Calculated properties

Calculations on a surface Ti atom (bonded to 8 Si, and to Cl of the adsorbate; 0.1 Å above the adsorbate-free surface's top heavy atom) beside reacted SiH3Cl (split into SiH3 (on Si and Ti) and Cl (on Ti)) on bare TiSi2 (001) substrate (C54 phase) (adsorbed at an areal density of 0.64/nm²) with r2SCAN ΔSCF on r2SCAN+rVV10 geometries (remark: its lab check passed, but had no case like this; the thin slab distorts; the surface is metastable, as it has a lower form; its calibration, in a metal, may not carry over; other products may be lower) yield a core-level Ti 2p3/2 binding energy (from the Fermi level, calibrated to one measured line) of 454.19 eV. Calculations on a surface Ti atom (bonded to 5 N, and to N of the adsorbate; 0.1 Å below the adsorbate-free surface's top heavy atom; one of 2 alike) beside the adsorbed product of the step SiH2(NEt2)2 → SiH2(NEt2)* + NEt2* on bare TiN(100) surface (adsorbed at an areal density of 0.86/nm²) with r2SCAN ΔSCF on r2SCAN+rVV10 geometries (remark: its lab check passed, but had no case like this; the program warned about the relaxation's electronic state; its calibration, in a metal, may not carry over; the product may have lower forms) yield a core-level Ti 2p3/2 binding energy (from the Fermi level, calibrated to one measured line) of 454.78 eV. Calculations on a Ti atom (in Cl3Ti; bonded to 3 Cl, and to P of the surface) of the adsorbed product of the step TiCl4 → TiCl3* + Cl* on bare InP(110) surface (adsorbed at an areal density of 0.68/nm²) with r2SCAN ΔSCF on r2SCAN+rVV10 geometries (remark: its lab check passed, but had no case like this; its calibration, in a metal, may not carry over; the product may have lower forms; less sure, as electrons probably drifted into a level that the hole pulls down; less sure for a transition metal in a compound) yield a core-level Ti 2p3/2 binding energy (from the vacuum level of the adsorbate-free surface, calibrated to one measured line) of 461.39 eV. Calculations on a surface Ti atom (bonded to 2 H and 9 Ti, and to Si of the adsorbate; 0.2 Å above the adsorbate-free surface's top heavy atom) beside the adsorbed product of the step SiH4 → SiH3* + H* on bare Ti(0001) (coverage 0.84 per nm²) with r2SCAN ΔSCF on r2SCAN+rVV10 geometries (remark: its lab check passed, but had no case like this; the product may have lower forms) yield a core-level Ti 2p3/2 binding energy (from the Fermi level, calibrated to one measured line) of 453.72 eV, a core-level Ti 2p3/2 binding-energy shift (relative to the substrate's own line) of -0.01 eV, an initial-state part of the Ti 2p3/2 shift (relative to the substrate's own line) of 0.10 eV and a final-state (screening) part of the Ti 2p3/2 shift (relative to the substrate's own line) of -0.11 eV. Calculations on a surface Ti atom (bonded to 5 O, and to N of the adsorbate; 1.5 Å below the adsorbate-free surface's top heavy atom) beside intact adsorbed NEt3 on hydroxylated anatase TiO2 (001) facet with 4.7 singly coordinated OH groups per nm² (adsorbed at an areal density of 0.78/nm²) with PBEsol ΔSCF on r2SCAN+rVV10 geometries (remark: the real surface's full reconstruction is left out; its calibration, in a metal, may not carry over; at best metastable, as a reacted form is lower; less sure for a transition metal in a compound) yield a core-level Ti 2p3/2 binding energy (from the vacuum level of the adsorbate-free surface, calibrated to one measured line) of 462.91 eV. With PBEsol ΔSCF on r2SCAN+rVV10 geometries, we obtain for a Ti atom (bonded to 4 F, and to O of the surface) of intact adsorbed TiF4 on Ru(0001) with a quarter monolayer of atomic oxygen adsorbed at hcp hollows in a (2×2) arrangement (adsorbed at an areal density of 0.99/nm²) (remark: its lab check passed, but had no case like this; its calibration, in a metal, may not carry over; a bond of the surface opens; less sure for a transition metal in a compound) a core-level Ti 2p3/2 binding energy (from the Fermi level, calibrated to one measured line) of 456.38 eV. Calculations on a Ti atom (bonded to 6 N at 2.05 to 2.13 Å; 3.1 Å from the defect's centre; 2.1 Å into the electrode from the electrode's outer plane against the amorphous HfO2) at interstitial H (1.0 Å outside the electrode's outer plane against the amorphous HfO2) in a stack of TiN(001)/a-HfO2/a-SiO2/TiN(001) with 1.7 nm⁻² of excess O with r2SCAN ΔSCF (remark: atoms' shifts narrowly missed their lab check; one small model of the interface; the stack has a lower, rebuilt form) yield a core-level Ti 2p3/2 binding energy (from the Fermi level, calibrated to one measured line) of 455.22 eV and a core-level Ti 2p binding-energy shift (relative to the mean line inside the electrode without the defect) of 0.09 eV. Calculations on a Ti atom (bonded to 4 O) of intact adsorbed Ti(OiPr)4 on adsorbate-free Cu (111) facet (adsorbed at an areal density of 0.67/nm²) with PBEsol ΔSCF on r2SCAN+rVV10 geometries (remark: its lab check passed, but had no case like this; its calibration, in a metal, may not carry over; less sure for a transition metal in a compound) yield a core-level Ti 2p3/2 binding energy (from the Fermi level, calibrated to one measured line) of 456.22 eV.